We ran r2SCAN meta-GGA on ordered Ga₀.₄Al₀.₆As (No. 8) and found that its volume is 22.8 Å³ per atom.
We ran DFT (PBEsol) on AuCoIn₂Pd₂ (No. 115) and found that its net magnetic moment is 0.21 μB per atom.
When Br₆Rb₂Ta (No. 225) is calculated with DFT (PBEsol) (remark: without LO-TO splitting), the highest zone-center phonon frequency is 211 cm⁻¹.
When Ni7Cu2 (P-31m) is calculated with DFT-LDA (remark: doubtful: it includes the strain energy of another functional's geometry), the formation energy is 0.03 eV per atom.